Calculated properties

When MnVO3 in P-1, No. 2 is calculated with r²SCANh, the net magnetic moment μ is 0.00 Bohr magnetons per atom.
When VAu in P4/mmm is calculated with DFT (r2SCAN), the formation energy is -0.12 eV/atom.
We ran DFT (r2SCAN) on Mn3CoNi4 in C2/m and found that its formation energy is -0.05 eV/atom.
When LiB2C5N in Amm2, No. 38 is calculated with derived from diffusion Monte Carlo on cohesion (with LDA's fixed nodes) and from the RPA on formation and cohesion (on r²SCAN's orbitals), the cohesive-energy deficit in the random-phase approximation (RPA) is 0.38 eV/atom.
We ran DFT (r2SCAN) on Ta7Bi in Pm-3, No. 200 and found that its formation energy is 0.05 eV/atom.
We ran DFT (r2SCAN) on Mn2AlSn3Si3 in Cmcm, No. 63 and found that its density is 5.95 g/cm3, its E_hull (compound itself excluded from the hull) is 118 meV per atom, its cohesive energy is 3.83 eV/atom and its DOS at EF is 0.35 per eV per atom.
We ran DFT (r2SCAN) on PaNiAg4 in Cmcm and found that its formation energy is -0.08 eV/atom.
We ran DFT (r2SCAN) on GaAlBN3 in P1, No. 1 and found that its atomic volume is 10.0 Å³ per atom.
We ran r²SCAN+rVV10 on ScAg3Sb2 in P4mm, No. 99 and found that its formation energy is -0.35 eV/atom.
When La2Mg3N4 in P2_1/m, No. 11 (spin-paired calculation) is calculated with DFT (r2SCAN), the density is 4.87 g/cm3 and the cohesive energy is 4.66 eV/atom.
We ran r²SCAN+rVV10 on Cu3PdSbSe5 in P2_1, No. 4 and found that its net magnetic moment μ is 0.00 Bohr magnetons per atom.
We ran r²SCAN+rVV10 on Mo4Te3 in P21/m and found that its density is 7.29 g/cm3, its E_hull (compound itself excluded from the hull) is 64 meV per atom, its cohesive energy is 4.66 eV/atom and its DOS at EF is 0.41 per eV per atom.
When BiIn2O5 in P1 is calculated with r²SCAN+rVV10, the formation energy is -1.56 eV/atom.
When NiNb2N3 in P63/mcm is calculated with DFT (r2SCAN) (remark: the magnetic order is undecided), the highest magnetic moment on any atom is 1.49 μ_B, the saturation magnetisation μ_0M_s is 0.38 T, the absolute spin polarisation at the Fermi level is 47 % and the ferromagnetic stabilization energy relative to the lowest competing magnetic order is 0.0 meV per magnetic atom.
When Al2SeF4 in Cmmm is calculated with r²SCAN+rVV10, the net magnetic moment μ is 0.00 Bohr magnetons per atom.
We ran DFT (r2SCAN) on Mn2Ga in P6_3/mmc, No. 194 and found that its highest magnetic moment on any atom is 3.72 μ_B, its saturation magnetisation μ_0M_s is 0.00 T, its absolute spin polarisation at the Fermi level is 0.00 % and its ferromagnetic stabilization energy relative to the lowest competing magnetic order is -15 meV per magnetic atom. Measurements on Mn2Ga (D0_19, P63/mmc) find a saturation magnetisation of 0.201 T (300 K, sputtered film on Ru (0001)).